Q: What does r2SCAN+SOC give for Vac_S (q = 0) in K2HSBr [P2_1/m, monoclinic] (relative to the pure elements, supercell of 40 atoms) (remark: doubtful: it includes the strain energy of another functional's geometry)?
A: The defect formation energy is 2.5 eV.

Q: What does MS0 give for a neutral He interstitial in Ir3B2 [Fdd2] (30-atom cell, Ir-rich) (remark: doubtful: it includes the strain energy of another functional's geometry)?
A: The defect formation energy is 3.8 eV.

Task: estimate the GGA-PBEsol result for Zn_Ga (q = 0) in IrZnGa4 [I4/mcm, tetragonal] (relative to the pure elements, supercell of 24 atoms).
Answer: defect formation energy 0.4 eV

Q: What does LDA give for As_In (q = 0) (next to 3 As and 1 P) in In5Ga2P2As5 [Imm2, orthorhombic] (relative to the pure elements, supercell of 28 atoms) (remark: doubtful: it includes the strain energy of another functional's geometry)?
A: The defect formation energy is 1.7 eV.

Q: What does HSE give for Rh_Sb (q = 0) in LaRhNiSnSb [P4/nmm, tetragonal] (relative to the pure elements, supercell of 30 atoms) (remark: doubtful: it includes the strain energy of another functional's geometry)?
A: The defect formation energy is 3.1 eV.

Q: What does GGA-PBEsol give for Vac_Sb (q = 0) in Y4SbBi3 [P2/c, monoclinic] (relative to the pure elements, supercell of 32 atoms)?
A: The defect formation energy is 3.3 eV.

Task: estimate the LDA result for a neutral Be interstitial in Be2CdZn2Se5 [R3m] (40-atom cell, from the pure elements) (remark: doubtful: it includes the strain energy of another functional's geometry).
Answer: defect formation energy 1.8 eV

Q: What does SG4 give for Zr_In (q = 0) in Zr3InN2 [P6_3/mmc, hexagonal] (relative to the pure elements, supercell of 36 atoms) (remark: doubtful: it includes the strain energy of another functional's geometry)?
A: The defect formation energy is 0.8 eV.

Task: estimate the PET-OMat-S (machine-learned potential) result for Vac_Zr (q = 0) in ZrNiInSe3 [Cmcm, orthorhombic] (relative to the pure elements, supercell of 36 atoms).
Answer: defect formation energy 4.4 eV

Task: estimate the LDA result for C_i (q = 0) in Co8Ni [I4/mmm, tetragonal] (supercell size: 27 atoms, chemical potential limit: Ni-rich) (remark: doubtful: it includes the strain energy of another functional's geometry).
Answer: defect formation energy -0.2 eV

Q: What does r²SCAN give for Mg_i (q = 0) in MgHgZnS3 [P3m1, trigonal] (relative to the pure elements, supercell of 48 atoms)?
A: The defect formation energy is 0.2 eV.

Task: estimate the r2SCAN+D3(BJ)-ATM result for Se_Sb (q = 0) (site 2 of 4) in Bi2Sb4Se4Te5 [P1, triclinic] (relative to the pure elements, supercell of 30 atoms) (remark: doubtful: it includes the strain energy of another functional's geometry).
Answer: defect formation energy 1.2 eV

Task: estimate the SevenNet-0 (machine-learned potential) result for Co_Nb (q = 0) in NbCoAs [Pnma, orthorhombic] (relative to the pure elements, supercell of 24 atoms).
Answer: defect formation energy 1.3 eV

Task: estimate the LDA result for a neutral Sb interstitial in In5GaAs2Sb4 [Pm] (24-atom cell, from the pure elements) (remark: doubtful: it includes the strain energy of another functional's geometry).
Answer: defect formation energy 0.8 eV

Q: What does PET-MAD-S 1.6 (machine-learned potential) give for Vac_Rh (q = 0) (site 4 of 4) in Ti2Rh9Cu [P4/mmm, tetragonal] (relative to the pure elements, supercell of 48 atoms)?
A: The defect formation energy is 2.0 eV.

Task: estimate the BLYP result for Ru_P (q = 0) in CaRuFeP2 [I-4m2, tetragonal] (relative to the pure elements, supercell of 25 atoms) (remark: doubtful: it includes the strain energy of another functional's geometry).
Answer: defect formation energy 3.0 eV